| Crystal | Symmetry | System | Functional | Remark | Result |
|---|---|---|---|---|---|
| monoclinic hafnium oxide | - | Sr atom occupying a Hf lattice site paired with a Zr atom occupying a Hf lattice site, charge -1, spin 1/2, about C1 symmetry, nucleus: Hf with 7 O at 2.02 to 2.42 Å, 2.03 Å from the atom with the most spin | r²SCAN on HSE06 geometries | - | Voronoi spin population of the atom -0.014 electrons |
| SiH3/Si-terminated Mo3Si(110) with an F precoverage of 17.7 nm⁻² | - | simulation cell of 1.35 nm² in the surface plane | rev-vdW-DF2 | this method missed its lab check on clean surfaces; the surface itself rearranges; the layer rearranges into a higher form than its reference, and a lower one may exist | formation energy relative to SiH4(g) and H2(g) 1.43 eV; change in adsorption energy relative to the clean surface (positive = weaker binding) 2.61 eV |
| AlP | F-43m | in tension along [110], other stresses relaxed | r²SCAN | - | lowest vibrational frequency of a small supercell strained 22.5% in tension (rigid translations removed, imaginary shown as negative) 3.30 THz |
| Si-rich a-SiN:H with 13 at.% H (Si52N56H16 model) | - | reaction Si-Si + NH3 → Si-NH2 + H-Si of one molecule with one Si-Si bond, one bond, 2.43 Å, low-TS site, attacked Si: 3 N, 1 Si, leaving Si: 1 H, 2 N, 1 Si, at 106°, 110° and 117° to the bond | r²SCAN+rVV10 | the glass is a bond-switching model; other bonds change too; the highest of 2 saddles; leaves out any barrier to the bond's final parting; a higher saddle may lie on the way | zero-point energy correction to the transition-state energy relative to the free gas and the empty glass -0.02 eV |
| indium gallium zinc oxide | R3m, #160 | Ag atom occupying a Zn lattice site, modeled as ordered, net charge +1 per defect, ignoring phonon scattering by free carriers, mean over all directions | HSE06 (partly with r²SCAN force constants) + T-matrix and Boltzmann transport | the same calculation in r2SCAN missed its lab check on dopants that give free carriers; the defect's scattering is probably a little low; the real, disordered material conducts heat much less well | lattice thermal conductivity at 300 K for a defect concentration of 1 × 10¹⁷ cm⁻³ 24.6 W m⁻¹ K⁻¹; phononic thermal conductivity at 300 K with 1 × 10¹⁸ defects per cubic centimeter 24.4 W m⁻¹ K⁻¹; lattice thermal conductivity at 300 K for a defect concentration of 1 × 10¹⁹ cm⁻³ 23.1 W m⁻¹ K⁻¹; lattice contribution to the thermal conductivity at 300 K with 1 × 10²⁰ defects per cm³ 18.2 W m⁻¹ K⁻¹; lattice thermal conductivity κ_L (300 K, 1e21 defects/cm³) 10.3 W m⁻¹ K⁻¹ |
| bixbyite indium oxide | - | Bi atom occupying an In lattice site, charge +1, spin 1/2, on the In site with 6 O at a mean 2.19 Å, about C2 symmetry, nucleus: In with 6 O at 2.13 to 2.22 Å, 3.89 Å from the atom with the most spin, mean of 2 alike | DD-PBE0 on HSE06 geometries | - | ¹¹⁵In nuclear quadrupole coupling constant -102 MHz; Voronoi spin population of the atom 0.002 electrons |
| beta-silicon nitride | - | Si on the N site paired with a Ti atom occupying a Si lattice site, charge +3, spin 1, on the N site with 3 Si at a mean 1.74 Å, about Cs symmetry, nucleus: Si with 4 N at 1.70 to 1.79 Å, 3.13 Å from the atom with the most spin, mean of 2 alike | r²SCAN on HSE06 geometries | - | Voronoi spin population of the atom 0.004 electrons |
| a-InGaO (In:Ga = 1:2) | - | Ga atom (with a share of the trapped electrons; neighbours O at 1.88, 1.88 and 1.89 Å; nearest metal In at 2.61 Å; 3.06 Å from the defect) at interstitial H (charge -1; as a hydroxyl; nearest metals Ga at 2.3 Å, In at 2.5 Å, In at 2.5 Å, In at 2.8 Å and Ga at 3.1 Å) | r²SCAN | not checked against measurements; a learned potential made the glass; metals trap two of the electrons, and in HSE06 such forms are almost never as stable as charge +1; includes a lasting rearrangement of the glass; without the cell's charged background, about 0.2 eV higher per unit of positive charge; with the core hole its sign may differ | Ga 1s XPS binding energy shift (initial-state approximation) referenced to the mean of all Ga sites in the defect-free film -0.02 eV; defect-induced initial-state shift in the Ga 1s binding energy of the same atom 0.28 eV |
| 3C-silicon carbide | - | Mn atom occupying a Si lattice site, neutral charge state, spin magnetic moment 3 μ_B | r²SCAN | rough, as its electronic state depends on the k-points; rough, as an atom is too loosely held to be harmonic; sensitive to a small gap between the defect's levels | on-site spring constant k_min of manganese in the most compliant direction 18.0 eV/Å²; middle eigenvalue of the on-site force-constant matrix of Mn 20.0 eV/Å²; on-site force constant of Mn along the stiffest direction 20.0 eV/Å² |
| isolated Co adatom at a close-packed step edge of Nb(110) | - | - | transition-state theory on r²SCAN+rVV10 with PBEsol's prefactor | this method missed its lab check on barriers; functionals disagree on its spin; the slab's magnetism may be an artefact; the prefactor is assumed, and may be tenfold off | exchange-mediated step-descent rate per path, 25 °C 420000 s⁻¹; exchange-mediated step-descent rate per path, 100 °C 9.3e+06 s⁻¹; exchange-mediated step-descent rate per path, 250 °C 3.1e+08 s⁻¹; exchange-mediated step-descent rate per path, 400 °C 2.2e+09 s⁻¹ |
| diamond cubic silicon | Fd-3m, #227 | substitutional Sb dopant paired with N at an interstitial site, ground-state configuration in each charge state | HSE | - | lowest eigenvalue of the elastic dipole tensor in charge state 0 (positive for lattice expansion) 7.5 eV; second-largest principal component of the elastic dipole tensor for charge state 0 (positive if the defect expands the lattice) 8.1 eV; largest eigenvalue of the defect force-dipole tensor at charge 0 (positive when the defect expands the lattice) 19.0 eV |
| (Zn, Si)-codoped w-GaN with Zn on 16.7% and Si on 16.7% of cation sites | - | (0001) film, in-plane biaxial strain 0%, a single quasi-random Ga32Zn8Si8N48 configuration, best (lowest) unconstrained path found for reversing P in 48 f.u. | HSE06 on r²SCAN+rVV10 geometries | not checked against measurements | polarization switching barrier 107.0 meV per formula unit |
| pristine Ta(110) | - | C atom (in C3H7O; bonded to H, O and 2 C) of reacted iPrOH (split into C3H7O (on Ta) and H (on Ta)), adsorbed at an areal density of 0.81/nm² | r²SCAN on r²SCAN+rVV10 geometries | other products may be lower | Bader atomic charge q(C) in the electronic ground state 0.35 e; atoms-in-molecules (AIM) charge on C with the core vacancy present and its charge counted -0.69 e; ΔN_Bader of the adsorbate (core-hole state minus ground state, overestimates charge transfer) 0.47 |
| unpassivated (0001) face of hexagonal La2O3 | - | ordered monolayer of the alcohol C4H10O (R-OH → RO* + H*, R = butyl, H* on a surface anion), grafting density 4.99 molecules/nm², 2 per simulation cell | rev-vdW-DF2 | this kind of calculation missed its lab check; includes a rearrangement of the surface | film thickness from the topmost atom of the uncoated substrate to the topmost atom of the monolayer, ignoring hydrogen 6.1 Å |
| reaction Si(OH)3-OH + F⁻ (Si–O cleavage, aq) | - | 4 additional explicit H₂O, etchant at 1 mol L⁻¹, associative reaction path | PBE0-D3(BJ)/SMD//B3LYP-D4 | this method missed its lab check | complexation free energy at 25 °C (reactant complex minus separated reactants) -1.4 kJ/mol; activation free energy from the separated reactants to the first transition state (Si–F bond formation) at 25 °C 37.7 kJ/mol; ΔG_IM relative to the sum of the isolated reactants (adduct intermediate, T = 25 °C) 27.5 kJ/mol; Gibbs energy of the Si–O cleavage/H-transfer transition state TS2 at 25 °C relative to the reactants at infinite separation 68.8 kJ/mol; Gibbs free energy of the product complex relative to the separated reactants at 25 °C 16.9 kJ/mol |
| F_O in amorphous Ga-Zn oxide (Ga:Zn = 5:1) | - | - | r²SCAN | a learned potential made the glass; not checked against measurements; a lower hop is often missed; one hop doesn't show how mobile it is | site-to-site standard deviation of the lowest single-hop migration barrier of F in charge state +1 0.57 eV |